Formula	Space group	Theory	Result
GaIrMg	I212121	r²SCAN	average volume per atom 16 Å³ per atom
HgSeSn	Cmcm	r2SCAN+rVV10	ε_2^inter(0.5 eV) 2.1; ε_2^inter(0.75 eV) 7.9; ε_2^inter(1 eV) 8.7; ε_2^inter(1.25 eV) 11; ε_2^inter(1.5 eV) 16; ε_2^inter(2 eV) 23